DFT results

We ran rev-vdW-DF2 on a neutral native Sb interstitial in GeSb2S2Te2 (R3m) (28-atom simulation cell, with respect to the elemental phases) and found that its E_form is 1.65 eV.

We ran MACE-MPA-0 (machine-learned potential) on a neutral native Ta interstitial in ordered Ta0.75Nb0.25NO (Cm) (36-atom simulation cell, with respect to the elemental phases) and found that its E_form is 0.38 eV.

We ran PBEsol on a neutral Sc interstitial in SrSc2ZrO6 (Pmc21) (40-atom cell, from the pure elements) and found that its E_form is 5.31 eV.

We ran r2SCAN on a neutral Si vacancy (next to 6 Ni and 3 Pd) in PdNiSi (P31m) (27-atom cell, from the pure elements) and found that its E_form is 3.54 eV.

We ran r2SCAN on a neutral P vacancy (next to 1 Al and 3 Ga) in Al2InGa3N3P3 (P31m) (36-atom cell, from the pure elements) and found that its E_form is 1.72 eV.

When a neutral Ti-on-Hf antisite in Hf2TiC3 (P-3m1) (24-atom cell, from the pure elements) is calculated with PET-MAD-S 1.6 (machine-learned potential), the E_form is 0.29 eV.

When a neutral O monovacancy (site 5 of 6) in YLa3O6 (P3m1) (40-atom simulation cell, with respect to the elemental phases) is calculated with PBEsol, the E_form is 6.47 eV.

When a neutral Si monovacancy (site 5 of 7) in Ge5Si7 (Cm) (silicon-rich, 36 atoms/cell) is calculated with PET-OMat-S (machine-learned potential), the E_form is 3.01 eV.

We ran SCAN on a neutral Ge vacancy (site 2 of 2) in Si3CGe2 (P3m1) (24-atom cell, from the pure elements) (remark: doubtful: it includes the strain energy of another functional's geometry) and found that its E_form is 2.30 eV.

We ran PBEsol on a neutral Sn monovacancy in SnGeSi4 (P-1) (36-atom simulation cell, with respect to the elemental phases) and found that its E_form is 3.34 eV.

When a neutral Mo vacancy in TaWMo2Se8 (P-6m2) (36-atom cell, from the pure elements) is calculated with PBE+D3(BJ), the E_form is 5.48 eV.

When a neutral O interstitial defect in HfN (hafnium(III) nitride) (P63/mmc) (-3% biaxial (0001) strain, 36-atom supercell, Hf-rich conditions) is calculated with r2SCAN (remark: doubtful: it includes the strain energy of another functional's geometry), the E_form is -0.17 eV.

When a neutral S vacancy (site 4 of 4) in NbMo3S8 (Pmm2) (24-atom cell, from the pure elements) is calculated with PET-MAD-S 1.6 (machine-learned potential) (remark: doubtful: it includes the strain energy of another functional's geometry), the E_form is 2.98 eV.

When a neutral Sn-on-Ge antisite (site 4 of 4) in ordered Sn0.2Ge0.8S0.2Te0.8 (Cm) (30-atom simulation cell, with respect to the elemental phases) is calculated with rVV10, the E_form is -0.25 eV.

When a neutral lattice vacancy (site 2 of 2) in R8 elemental silicon (R-3) (32-atom simulation cell, with respect to the elemental phases) is calculated with MS2 (remark: doubtful: it includes the strain energy of another functional's geometry), the E_form is 3.77 eV.

When a neutral Mn-on-Sr antisite in K2NiF4-type MnSr2O4 (28-atom simulation cell, with respect to the elemental phases) is calculated with PBEsol, the E_form is 4.74 eV.